Computed values

Q: What does HSEsol+SOC give for trilead tetraoxide [Pbam] (-0.5% strain applied along the [100] axis)?
A: The conduction-band effective mass is 0.45 m₀.

Task: estimate the v2-sregTM result for C32H30O8S2 [P-1] (at 0.5 GPa) (remark: doubtful: the result may have an error that comes from the set-up or the analysis).
Answer: conduction-band effective mass 4.11 m₀

Task: estimate the SCAN result for ordered In0.125Al0.875As [Pmm2] (remark: doubtful).
Answer: conduction-band effective mass 0.34 m₀

Task: estimate the r2SCAN+rVV10 result for h-boron nitride (-3.6% strain applied along the [1-100] axis).
Answer: conduction-band effective mass 0.54 m₀

Q: What does DFT-PBEsol give for Mo4MgCa3O16 [C2] (sheared by +3% between the [001] and [010] axes) (remark: doubtful)?
A: The conduction-band effective mass is 7.85 m₀.

Task: estimate the hybrid DFT (HSE06) result for Cs4HClBr2 [P2/m] (remark: doubtful).
Answer: conduction-band effective mass 0.66 m₀

Task: estimate the vdW-DF-C09 result for InGa6P5As2 [R3m].
Answer: conduction-band effective mass 0.09 m₀

Task: estimate the DFT (r2SCAN) result for NaAsF4 [Pmn21].
Answer: conduction-band effective mass 1.16 m₀

Task: estimate the rVV10 result for PbH3BrClF [Pnma] (same cell size and shape as SnH3BrClF).
Answer: conduction-band effective mass 1.45 m₀

Task: estimate the MN12-L result for NbAu3S2Se2 [Cmm2].
Answer: conduction-band effective mass 0.20 m₀

Q: What does DFT (LDA) give for BiHgSrNa [F-43m]?
A: The conduction-band effective mass is 0.15 m₀.

Q: What does SCAN give for Sn2LaKO6 [P4/mmm] (+2.4% strain applied along the [100] axis)?
A: The conduction-band effective mass is 0.23 m₀.

Q: What does DFT-PBEsol give for ordered Hf0.5Zr0.5O2 [P-4m2] (+2.4% biaxial strain in (001), no Poisson relaxation)?
A: The conduction-band effective mass is 0.78 m₀.

Task: estimate the WC result for In5GaP6 [P3m1].
Answer: conduction-band effective mass 0.06 m₀

Task: estimate the DFT (r2SCAN) result for ZnHg2MgTe4 [P3m1].
Answer: conduction-band effective mass 0.06 m₀

Q: What does PBEsol+SOC give for NaAgMnH6 [F-43m] (remark: doubtful)?
A: The conduction-band effective mass is 1.04 m₀.

Task: estimate the TASK result for ordered ZnS0.25Se0.75 [Pmm2].
Answer: conduction-band effective mass 0.18 m₀

Q: What does BEEF-vdW give for In3AlCd2S8 [R-3m]?
A: The conduction-band effective mass is 0.14 m₀.

Task: estimate the DFT (r2SCAN) result for Al5In2Sb6As [R3m] (remark: doubtful: the gap is so narrow that the bands may be inverted).
Answer: conduction-band effective mass 0.14 m₀

Q: What does PBEsol+D3(BJ) give for monobromosilane [Cmc21]?
A: The conduction-band effective mass is 0.51 m₀.

Q: What does DFT (r2SCAN) give for Sr3BaO3 [Imm2] (biaxially strained by +1% in the (001) plane)?
A: The conduction-band effective mass is 0.32 m₀.

Task: estimate the DFT (LDA) result for NaZnAsO4 [I-4].
Answer: conduction-band effective mass 0.42 m₀

Q: What does DFT (r2SCAN) give for WMoBa6O12 [R-3] (biaxially strained by +2% in the (10-10) plane) (remark: doubtful)?
A: The conduction-band effective mass is 1.67 m₀.

Q: What does MS1 give for phosphoryl tribromide [Aem2]?
A: The conduction-band effective mass is 1.45 m₀.

Q: What does mTASK give for B7As3Sb4 [R3]?
A: The conduction-band effective mass is 0.27 m₀.

Task: estimate the AM05 result for Al4ZrGeS10 [Amm2] (remark: doubtful).
Answer: conduction-band effective mass 0.83 m₀

Task: estimate the DFT (r2SCAN) result for AlGa2B2N5 [Imm2] (sheared by +5.4% between the [010] and [001] axes) (remark: doubtful).
Answer: conduction-band effective mass 0.45 m₀

Task: estimate the r2SCAN+D4 result for aluminium tetraoxycarbide [Cmc21] (+0.5% strain applied along the [001] axis).
Answer: conduction-band effective mass 0.40 m₀

Task: estimate the DFT-PBEsol result for BaTiS4 [C2/c] (+2% biaxial strain in the (100) plane, other dimensions held).
Answer: conduction-band effective mass 2.52 m₀

Task: estimate the DFT-PBEsol result for GaHgCsF6 [P312] (sheared by +3% between the [11-20] and [1-100] axes).
Answer: conduction-band effective mass 0.73 m₀

Q: What does DFT (r2SCAN) give for AlFeNbMg [F-43m]?
A: The conduction-band effective mass is 0.35 m₀.

Q: What does DFT (r2SCAN) give for Mg2C3 [Pnnm]?
A: The conduction-band effective mass is 0.46 m₀.